crystal  space group  method  result
HfVNiB₆  Pmma  r²SCAN  theoretical density 7.75 g/cc; energy relative to the most stable decomposition products 49 meV atom⁻¹; cohesion energy 6.49 eV per atom; density of states at the Fermi level 0.34 per eV per atom
NaSr2LaTe4  Cmmm  r²SCAN  calculated bandgap 1.11 eV
Li2Mn5Ga3Al2  P4/mmm  r²SCAN  max. atomic moment 3.58 μ_B; volume magnetization μ_0M 0.00 T; abs(P(E_F)) 0.0 %; min(E_non-FM) − E_FM -51 meV per magnetic atom
Cs₃As₂Cl₉  R3m  HSE06  calculated E_g^dir 4.09 eV
Li2NiFeO4  P-1  r²SCAN  calculated bandgap 0.51 eV
SBr₂  Pnn2  r2SCAN+D4  average volume per atom 31.0 Å³ per atom
FeOCl  Pmmn  r2SCAN+rVV10  mean Li half-cell voltage on discharge to 0.05 V 1.95 V; specific capacity for lithium down to 0.05 V 749 mAh/g; relative volume change upon reaction with lithium down to 0.05 V 41 %
NaWF₇  Cm  r²SCAN  compression modulus 12 GPa